Calculated properties

TASK gives monoclinic Li2GeSe3 (space group No. 9) a mean electron effective mass of 1.37 m_e.
r2SCAN gives tetragonal Mg4KPAs2 (space group No. 123) (pressurized to 3 GPa) (remark: doubtful) a mean electron effective mass of 0.39 m_e.
MN15-L predicts that L12 TiAl3 (space group Pm-3m) (+0.75% biaxial strain in the (001) plane) has a density of states within about 0.2 eV of the Fermi level of 0.544 states/eV per atom and a mean Fermi velocity of 5.460 10⁵ m/s.
PBEsol gives Fe3Ir (space group P4/mmm) (+2.4% biaxial strain in the (001) plane) a lattice constant a of 4.222 Å, a lattice constant c of 2.805 Å, a density of 11.95 g/cm³, a mean distance to the nearest neighbour of 2.534 Å, a shortest distance from Fe to its first shell of neighbours of 2.534 Å and a longest distance from Fe to its first shell of neighbours of 2.534 Å.